Calculated properties

compound	space group	method	result	experimental value
PdTi$_{3}$Zn$_{2}$	P4mm	r2SCAN+rVV10	density ρ 6.90 g/cm^3; decomposition energy ΔE$_{d}$ (compound minus competing phases) 23 meV/atom; cohesive energy 4.11 eV per atom; total density of states (TDOS) at E$_{F}$ 0.51 per eV per atom	-
C$_{2}$SiV$_{5}$	I4/mcm	PBEsol	density ρ 6.11 g/cm^3; decomposition energy ΔE$_{d}$ (compound minus competing phases) -2 meV/atom; total density of states (TDOS) at E$_{F}$ 0.42 per eV per atom	-
Cd$_{3}$Hg$_{8}$S$_{4}$Te$_{8}$W	Cm	r²SCAN	density ρ 7.10 g/cm^3; decomposition energy ΔE$_{d}$ (compound minus competing phases) 216 meV/atom; cohesive energy 2.06 eV per atom; total density of states (TDOS) at E$_{F}$ 0.16 per eV per atom	-
AlGeNi	F$\bar{4}$3m	r2SCAN+rVV10	density ρ 6.06 g/cm^3; decomposition energy ΔE$_{d}$ (compound minus competing phases) 23 meV/atom; cohesive energy 4.66 eV per atom; total density of states (TDOS) at E$_{F}$ 0.33 per eV per atom	-
F$_{6}$HfPd	R$\bar{3}$	r2SCAN+rVV10	density ρ 5.86 g/cm^3; decomposition energy ΔE$_{d}$ (compound minus competing phases) 60 meV/atom; cohesive energy 5.11 eV per atom	-
FeSb$_{3}$C$_{8}$N$_{8}$H$_{20}$F$_{24}$	P1	r2SCAN+rVV10	density ρ 2.76 g/cm^3; decomposition energy ΔE$_{d}$ (compound minus competing phases) 200 meV/atom; cohesive energy 4.06 eV per atom	-
BaAg3Ga2	P6/mmm	r²SCAN	density ρ 7.53 g/cm^3; decomposition energy ΔE$_{d}$ (compound minus competing phases) 89 meV/atom; cohesive energy 2.93 eV per atom; total density of states (TDOS) at E$_{F}$ 0.63 per eV per atom	-
BeSe$_{2}$Zn	Pna2$_{1}$	r2SCAN+rVV10	density ρ 4.91 g/cm^3; decomposition energy ΔE$_{d}$ (compound minus competing phases) 11 meV/atom; cohesive energy 3.61 eV per atom	-
AlTi2O5	Cmcm	r2SCAN+rVV10	density ρ 3.91 g/cm^3; decomposition energy ΔE$_{d}$ (compound minus competing phases) 40 meV/atom; cohesive energy 6.77 eV per atom	-
AgB$_{16}$Pt$_{15}$	Cm	LDA	density ρ 14.83 g/cm^3; decomposition energy ΔE$_{d}$ (compound minus competing phases) 44 meV/atom; total density of states (TDOS) at E$_{F}$ 0.15 per eV per atom	-
GaSiTc	P4/nmm	r²SCAN	density ρ 8.03 g/cm^3; decomposition energy ΔE$_{d}$ (compound minus competing phases) -73 meV/atom; cohesive energy 5.09 eV per atom	-
double perovskite Ba$_{2}$MoO$_{6}$Zn	-	r2SCAN+rVV10	density ρ 6.70 g/cm^3; decomposition energy ΔE$_{d}$ (compound minus competing phases) -22 meV/atom; cohesive energy 5.59 eV per atom	-
Ba$_{5}$In$_{2}$O$_{2}$	C2/m	r2SCAN+rVV10	density ρ 5.12 g/cm^3; decomposition energy ΔE$_{d}$ (compound minus competing phases) 59 meV/atom; cohesive energy 3.95 eV per atom; total density of states (TDOS) at E$_{F}$ 0.43 per eV per atom	-
ordered ZnSiAs$_{1.5}$P$_{0.5}$	C2	r²SCAN	density ρ 4.42 g/cm^3; decomposition energy ΔE$_{d}$ (compound minus competing phases) 4 meV/atom; cohesive energy 3.34 eV per atom	-
AlSiTe3	P-31m	optB86b-vdW	density ρ 5.00 g/cm^3; decomposition energy ΔE$_{d}$ (compound minus competing phases) -34 meV/atom	-
HfN	P6$_{3}$/mmc	r²SCAN	density ρ 13.75 g/cm^3; decomposition energy ΔE$_{d}$ (compound minus competing phases) -61 meV/atom; cohesive energy 7.49 eV per atom; total density of states (TDOS) at E$_{F}$ 0.10 per eV per atom	HfN (Fm-3m): density 14 g/cm³; HfN (NaCl type, Fm-3m): cohesive energy 7.99 eV per atom